| Formula | Symmetry | Case | Method | Remark | Result |
|---|---|---|---|---|---|
| gas-phase dissociative electron attachment e⁻ + Zn(OtBu)2 → Zn(OtBu)⁻ + OtBu | - | - | PBE0-D3(BJ)//ωB97X-D3(BJ) | not checked against measurements | thermodynamic energy threshold E_thr at 0 K 1.91 eV |
| Cl solute at the Σ11 (113)/[1-10] symmetrical tilt grain boundary of bcc Mo | - | 1 solute atom per 0.99 nm² | PBEsol | the same calculation in r2SCAN missed its lab check | segregation energy at the preferred site with respect to the substitutional position in bulk Mo (negative = exothermic) -2.28 eV |
| gas-phase dissociation CuCp → Cu + Cp | - | - | CCSD(T)//ωB97X-D3(BJ) | not checked against measurements | BDE(0 K) 2.63 eV |
| germanium-doped Hf0.5Zr0.5O2 in the polar Pca2_1 phase, Ge on 6.25% of cation sites | - | 0% biaxially strained (001) film, disorder represented by a single Hf15Zr15Ge2O64 SQS, concerted polarization flip along the tetragonal pathway | HSE06 on r²SCAN+rVV10 geometries | not checked against measurements; the tetragonal structure is distorted | ferroelectric switching barrier 29.8 meV per formula unit |
| monoclinic gallia | - | carbon at an interstitial site, M_tot = 0 μ_B at q = 0, M_tot = 1 μ_B at q = -1, metastable state at q = 0 | r2SCAN | a lower electronic state was found; one vibration describes it poorly; the host also self-traps holes; such values missed their lab check | FWHM at 0 K of the luminescence from hole capture by a centre of charge -1 0.47 eV |
| SiHOH adsorbed on Si-terminated tetragonal WSi2(112) | - | - | rev-vdW-DF2 | - | q_Bader(ads) 0.19 e; change in work function due to adsorption of one adsorbate per 1.24 nm² 0.21 eV; highest harmonic wavenumber of the adsorbate 3600 cm⁻¹ |
| GaN:Be (rock salt, 6.25 cation% Be, 2.08% of N sites vacant for charge compensation) | - | zero pressure, one Ga45Be3N47 SQS | HSE06 on r²SCAN+rVV10 geometries | this method missed its lab check | calculated energy band gap (counting any defect levels) 2.08 eV |
| product adduct of the vapor-phase abstraction step TiI4 + CH3 → TiI3 + CH3I | - | spin-1/2 state | ωB97M-V//ωB97X-D3(BJ) | not checked against measurements | relative enthalpy at 298 K (vs. separated reactants) -103.5 kJ/mol |
| freestanding Hf0.5Zr0.5O2 membrane with (001) faces and 3 cation layers, derived from the polar oIII polymorph (Pca2_1) | - | polarization along the c axis, alternating Hf/Zr layers, OH⁻ added to the positive side and H⁺ to the negative side, 1 of each per 26 Å² surface cell | one-shot HSE06 on r²SCAN+rVV10 orbitals and geometries | this method missed its lab check; sensitive to the arrangement of H; the k-mesh can miss a band edge | ionisation potential from the bulk valence band maximum at the positively polarised face 7.71 eV; bulk-referenced ionization potential of the negatively polarized surface 7.99 eV |
| amorphous In-Zn oxide (In:Zn = 1:2) | - | O atom (neighbours Zn at 1.93 Å (which has 4 O), Zn at 1.96 Å (4 O), In at 2.05 Å (4 O); 3.01 Å from the defect) with the most spin in its sphere at an O vacancy (charge +1; the missing O was bonded to 1 In and 2 Zn; nearest metals Zn at 1.9 Å, Zn at 1.9 Å, In at 2.1 Å, Zn at 3.3 Å and Zn at 3.4 Å) | LAK on r²SCAN geometries | a learned potential made the glass; this form is never the stable one in HSE06 | s-like net spin within the atom's PAW radius 0.006 electrons; atomic p spin population (PAW sphere) 0.080 electrons |
| perovskite BaTiO3 with 2 Y for Ba and 1 Ba vacancy in 8 formula units | - | lowest arrangement found, stress-free, space group P4mm, pseudocubic axes a ≤ b ≤ c | LDA | not checked against measurements; functionals give different forms of the perovskite cell; includes local shifts around the defects | mean polar displacement Δ_Ti along a 0.000 Å; mean polar displacement Δ_Ti along b 0.000 Å; average polar shift of Ti in the c direction 0.251 Å |
| the gas-phase ion-pair formation e⁻ + GaCl2 → GaCl⁺ + Cl⁻ + e⁻ | - | - | CCSD(T)//ωB97X-D3(BJ) | not checked against measurements | thermodynamic energy threshold E_thr at 0 K 8.37 eV |
| gas-phase dissociative electron attachment e⁻ + RhMe → Rh⁻ + CH3 | - | - | B2GP-PLYP-D3(BJ)//ωB97X-D3(BJ) | not checked against measurements; a ground state's spin is unsure; an atom's spin-orbit lowering may be too small | thermodynamic energy threshold E_thr at 0 K 1.35 eV |
| substrate-free HfO2 film 6 cation layers thick, cut parallel to the (001) plane of the tetragonal P42/nmc crystal | - | indices based on a 3.6 × 3.6 × 5.2 Å unit cell, +3% in-plane biaxial strain, no adsorbates, symmetry imposed | LDA on r²SCAN+rVV10 geometries | not checked against measurements | E_rel of the parent bulk at equal strain (ref. unstrained bulk m-phase, P21/c) 277.2 meV per cation |
| low-density amorphous InGaZnO4 (4.75 g/cm³) | - | Zn atom (bonded to 5 O; 2.93 Å from the defect) at interstitial H (charge -1; as H on metal; nearest metals Ga at 1.6 Å, In at 2.9 Å, Zn at 2.9 Å, In at 3.1 Å and Zn at 3.1 Å) | HSE06 on r²SCAN geometries | such values missed their lab check; a learned potential made the glass; the structure isn't a minimum in HSE06; usually not the lowest form at this charge; includes a lasting rearrangement of the glass | electric quadrupole interaction constant C_Q(⁶⁷Zn) 17.0 MHz |
| isolated Al⁰–Pd⁰ atom pair | - | lowest electronic state found, positive when Pd carries the partial positive charge | scalar-relativistic r²SCAN | - | electric dipole moment μ(r = 0.5 Å) 0.71 D; electric dipole moment μ(r = 0.6 Å) 2.22 D; electric dipole moment μ(r = 0.7 Å) 1.11 D; electric dipole moment μ(r = 0.8 Å) 1.99 D; electric dipole moment μ(r = 0.9 Å) 3.44 D; electric dipole moment μ(r = 1 Å) -0.39 D |
| amorphous phase of In-Ga-Zn-O with 2:2:1 cation stoichiometry | - | O atom (bonded to 1 In and 2 Ga at 1.85 to 2.11 Å), defect-free, melt-quenched sample 8 | HSE06 on r²SCAN geometries | such values missed their lab check; a learned potential made the glass | ¹⁷O quadrupolar coupling constant C_Q 5.37 MHz |
| gas-phase dissociation InMe(NH3)⁺ → In(NH3)⁺ + CH3 | - | - | ωB97M-V//ωB97X-D3(BJ) | not checked against measurements | E_diss at 0 K 0.63 eV |
| single Ga_Ru defect on a site 2.3 Å under the stepped (10-15) surface of Ru | - | - | rev-vdW-DF2 | this method missed its lab check on pure metals | formation energy of substitutional Ga at the Ru site relative to GaH3(g) − 3/2 H2(g) and Ru(s) -1.81 eV; impurity segregation energy, E(this site) − E(same site type 3.9 Å deep) -0.24 eV |
| amorphous phase of In-Ga-Zn-O with 4:2:3 cation stoichiometry | - | Zn atom (neighbours O at 1.93, 2.00, 2.02, 2.07 and 2.48 Å; nearest metal Zn at 2.98 Å), defect-free, melt-quenched sample 5 | HSE06 ΔSCF on r²SCAN geometries | not checked against measurements; a learned potential made the glass | Zn 2p core-level binding energy shift relative to the Zn average in the defect-free film -0.11 eV |
| dissociation of adsorbed CHNH2 into adsorbed CNH2 and H on Mo/N-terminated β-Mo2N(001) | - | - | RPBE//rev-vdW-DF2 | not checked against measurements | energy change of the surface reaction, each species adsorbed on its own -0.48 eV |
| reaction of Al(CH3)2Cl with SiH2Cl2 to form Al(SiHCl2)(CH3)Cl and CH4 in the gas phase | - | - | PW6B95-D3(BJ)//ωB97X-D3(BJ) | not checked against measurements | reaction enthalpy ΔHr (298 K) -4.7 kJ/mol |
| phosphosilicate glass (PSG) with P:Si = 1:8 (Si32P4O74 model) | - | one Ar atom, one amorphous cell, at its Si9P1O10 ring bottleneck, nearest atom 2.23 Å from the center in the gas-free matrix, minimum penetrant–matrix distance Ar–O 2.70 Å | r²SCAN+rVV10 | not checked against measurements; the glass is a bond-switching model | activation energy of permeability (peak of the lowest-barrier path across the glass, gas-phase reference) 1.03 eV; Ea for diffusion (highest transition state on the easiest route through the glass vs. the most stable site) 1.14 eV; change in the permeation barrier due to zero-point motion 0.02 eV |
| pristine W(110) | - | bis(ethylbenzene)molybdenum adsorbed on a full inhibitor layer of acetylacetone (enol) (bound by Hacac → C5H7O2* + ½ H2; 2.7 per nm²), less one molecule per cell,, 1.48 nm² supercell | transition-state theory on r²SCAN+rVV10 | not checked against measurements; with estimated vibrations | Arrhenius parameter Ea of molecular desorption at 250 °C 1.31 eV; log10(A_des / s⁻¹) for molecular desorption at 250 °C 19.9; 150 °C rate constant for desorption as the intact molecule, as log10(k/s⁻¹) 4.3; 250 °C rate constant for desorption as the intact molecule, as log10(k/s⁻¹) 7.3; 350 °C rate constant for desorption as the intact molecule, as log10(k/s⁻¹) 9.3 |
| monoclinic YAl3N4 | Cm, No. 8 | boron at an interstitial site, ordered alloy, chemical potentials referenced to the elemental phases | r²SCAN with HSE06 band edges | a lower state may be missing; the guest may have taken a host atom's site; an unsure finite-size correction; not checked against measurements | formation energy with the Fermi level at midgap -0.12 eV; most stable charge state with the Fermi level at midgap 3 e |
| gas-phase reaction SiMe3(NHSiMe3) + NH3 → SiMe2(NH2)(NHSiMe3) + CH4 | - | - | CCSD(T)//PBE0-D3(BJ) | - | ΔrH(298 K) -67.5 kJ/mol |
| gaseous HfCp(OH)2⁻ | - | singlet, anion of: (cyclopentadienyl)dihydroxohafnium | ωB97X-D3(BJ) | - | net Hirshfeld charge on the Hf atom 0.14 e; Hirshfeld charge on the Cp ligand -0.43 e; Hirshfeld q(OH) per ligand -0.35 e |
| gas-phase dissociative ionization e⁻ + MnCp(NH2) → Mn(NH2) + Cp⁺ + 2 e⁻ | - | - | B2GP-PLYP-D3(BJ)//ωB97X-D3(BJ) | not checked against measurements; a ground state's spin is unsure | thermodynamic energy threshold E_thr at 0 K 11.62 eV |
| YOsB2 | Pnma | r2SCAN structure, axes b < a < c | PBEsol | - | (ρ₀λ)_a, constant mean free path 25.3 ×10⁻¹⁶ Ω m²; b-axis ρ₀λ figure of merit in the constant-mean-free-path approximation 31.3 ×10⁻¹⁶ Ω m²; ρλ along the c axis at constant λ 36.5 ×10⁻¹⁶ Ω m²; resistivity-mean free path product ρλ in the constant-λ approximation (from the orientationally averaged conductivity) 30.4 ×10⁻¹⁶ Ω m² |
| a-Al2O3 (7.2 OH/nm²) | - | MoCl5 adsorbed on a full inhibitor layer of HCOOH (bound by HCOOH + OH* → CHO2* + H2O; 4.5 per nm²), less one molecule per cell,, 1.11 nm² supercell | HSE06-D3(BJ)//r²SCAN+rVV10 | not checked against measurements; one patch of a glass that a learned potential made; the slab has a lower form | molecular adsorption energy (negative if bound) -1.59 eV |
| gallium(III) phosphide | - | technetium dopant on a gallium site, spin-polarized, total moment 1 μB at charge state +1 and 0 μB at charge state 0 | DD-r²SCAN | such values missed their lab check | E_rel (q = +1, from the q = 0 geometry) 0.09 eV; S (q = +1, from the q = 0 geometry) 3.3; effective mode energy in charge state +1, one-dimensional +1/0 configuration coordinate 24 meV; E_rel (q = 0, from the q = +1 geometry) 0.09 eV; S (q = 0, from the q = +1 geometry) 3.3; effective mode energy in charge state 0, one-dimensional +1/0 configuration coordinate 25 meV |
| initially bare wurtzite ZnO(10-10) after substitution of 3.0 O/nm² by S | - | 1.34 nm² surface cell | r²SCAN+rVV10 | from a provisional projection | bond-averaged S-Zn ICOHP for added S atoms with Zn coordination number 3 -2.52 eV; mean sulfur–zinc bond order (ICOBI) for added sulfur bound to 3 Zn 0.43 |